DFT results

DFT-PBEsol gives Pb₂Sn₂SSe₃ (space group Pmm2, no. 25) (uniaxial strain ε = +0.75% along [010]) a cell volume per atom of 26.8 A^3/atom.
DFT-PBEsol gives ordered Mg₀.₇₅Hg₀.₂₅Se (space group P4̄3m, no. 215) a cell volume per atom of 26.8 A^3/atom.
SevenNet-l3i5 (machine-learned potential) gives KAlTe2 (space group C2/c) a cell volume per atom of 38.1 A^3/atom.
r²SCAN+rVV10 predicts that Be4S3O (space group P-43m) has a cell volume per atom of 12.2 A^3/atom.
MACE-MPA-0 (machine-learned potential) gives TiPtAg (space group P4/nmm, no. 129) a cell volume per atom of 16.6 A^3/atom.
DFT-r2SCAN gives ZrTaSn (space group P4/nmm, no. 129) a cell volume per atom of 21.1 A^3/atom.
HISS predicts that CaAuZn₂Si (space group I4mm, no. 107) (uniaxial strain ε = -1.2% along [100]) has a cell volume per atom of 18.8 A^3/atom.
DFT-PBEsol predicts that Na2HfSO6 (space group R-3) has a cell volume per atom of 10.1 A^3/atom.